Calculated properties

[HSE] SrMgIn₂Zn₂ [P3̄m1, #164] (remark: without LO-TO splitting): highest Γ-point phonon frequency = 175 cm^-1
[GFN1-xTB (tight binding)] PbGe₈Si₃ [P3m1, #156], applied [11̄00]–[112̄0] shear of +2.25% (remark: without LO-TO splitting): highest Γ-point phonon frequency = 374 cm^-1
[GAM] PbCdSe₂ [P4/nmm, #129] (remark: without LO-TO splitting): highest Γ-point phonon frequency = 155 cm^-1
[MACE-MPA-0 (machine-learned potential)] Zr₄NiCu [Cmmm, #65] (remark: without LO-TO splitting): highest Γ-point phonon frequency = 196 cm^-1
[r²SCAN] Ti₂Pt₂NiCuAl₂ [P4̄m2, #115], at p = 5 GPa (remark: without LO-TO splitting): highest Γ-point phonon frequency = 353 cm^-1
[r²SCAN] Co₂LiSn [Fm3̄m, #225], using the Co₂FeSn cell parameters (remark: without LO-TO splitting): highest Γ-point phonon frequency = 413 cm^-1
[GGA-PBEsol] CdZn5S4Se2 [P3m1] (remark: without LO-TO splitting): highest Γ-point phonon frequency = 332 cm^-1
[r²SCAN] Mg₂CoZn₂Cd [C2/m, #12] (remark: without LO-TO splitting): highest Γ-point phonon frequency = 281 cm^-1
[r²SCAN] BaZrF₆ [Cmme, #67] (remark: without LO-TO splitting): highest Γ-point phonon frequency = 555 cm^-1
[optB88-vdW] SrPdAs [P6₃/mmc, #194] (remark: without LO-TO splitting): highest Γ-point phonon frequency = 211 cm^-1
[MACE-MPA-0 (machine-learned potential)] Au₃Ag₂ [C2/m, #12] (remark: without LO-TO splitting): highest Γ-point phonon frequency = 134 cm^-1
[r²SCAN] TiNbRu2 [P4/mmm], +2.4% shear strain between [100] and [001] (remark: without LO-TO splitting): highest Γ-point phonon frequency = 258 cm^-1
[PET-OMat-S (machine-learned potential)] Al₃B₂As₅ [Imm2, #44] (remark: without LO-TO splitting): highest Γ-point phonon frequency = 588 cm^-1
[MACE-MPA-0 (machine-learned potential)] Mn₃Pt [P6₃/mmc, #194] (remark: without LO-TO splitting): highest Γ-point phonon frequency = 215 cm^-1
[SevenNet-0 (machine-learned potential)] Sc₂HfO [P6₃/mmc, #194] (remark: doubtful: it relaxed to a cell whose proportions differ from the given one's by over 8%; without LO-TO splitting): highest Γ-point phonon frequency = 299 cm^-1
[Stillinger-Weber (force field)] Hg2Zn3SeTe4 [R3m] (remark: without LO-TO splitting): highest Γ-point phonon frequency = 275 cm^-1